## Y2NiP2 [P63/mmc]
DFT (r2SCAN) results
⟨V_Bader⟩(Y): 14.7 Å³
⟨V_Bader⟩(Ni): 14.7 Å³
⟨V_Bader⟩(P): 25.7 Å³

## BiGdCa2O6 [R3, no. 146]
hybrid DFT (HSE06) results
theoretical smallest direct band-gap energy Eg,dir: 3.77 eV
theoretical band gap including spin-orbit coupling: 3.60 eV